Simulation summary

* CrPS3Te, sheet: PBEsol calculated electronic gap between occupied and empty levels 0.191 eV